Calculated properties

r2SCAN+rVV10 predicts that initially bare Si0.5Ge0.5(100), with buckled dimers (p(2×2)), after adsorbing 1.6 F per nm² (1.23 nm² cell) (remark: from a provisional projection; one random arrangement of the alloy) has an average ICOHP of intact back bonds to Ge and Si before modification, for surface Si that bonds to 1 added F of -5.54 eV and an average ICOHP per intact back bond to Ge or Si on the modified surface, for surface Si coordinated by 1 added F of -5.23 eV.